Computed values

compound  symmetry  case  theory  remark  result
MoAs  P-6m2  -  r2SCAN  -  DOS near E_F (about ±0.4 eV) 0.446 states/eV per atom; maximum phonon frequency at Γ (simulation cell) 297.7 1/cm
NaLiAg2HfS4  #111  +1% biaxial strain in the (001) plane  rev-vdW-DF2  -  volume per atom 25.3 Å³/atom
NiIn2  #140  on the lattice of IrIn2  PET-OMat-S (machine-learned potential)  without LO-TO splitting  highest Γ-point phonon frequency 159 1/cm
Sn2PtSe6  #162  +0.75% biaxial strain in the (0001) plane  r²SCAN+rVV10  -  lattice constant a 6.588 Å; unit-cell edge length c 6.071 Å; density 6.595 g/cm³; average distance from each atom to its closest neighbor 2.564 Å; shortest Pt–neighbor distance in the first coordination shell 2.521 Å; longest Pt bond length in the first coordination shell 2.521 Å
ordered Ge0.5Sn0.5TaC  #119  -  HSE06  -  volume per atom 17.3 Å³/atom
AgAlGeS4  #82  -  r2SCAN  -  minimum optical phonon frequency ω_min at the Γ point (imaginary modes negative) 60.31 1/cm
Pt10GaSn  #2  -  HSEsol  -  theoretical E_gap 0.00 eV
Sr2Zn3O5  Immm  -  rigid-ion Morse (force field)  -  G_VRH 57.81 GPa; E_Hill 148.1 GPa; Poisson's ratio (Hill) 0.281; polycrystalline longitudinal sound velocity 5.690 km/s; polycrystalline shear wave velocity 3.140 km/s; θ_D from elastic constants 445.5 K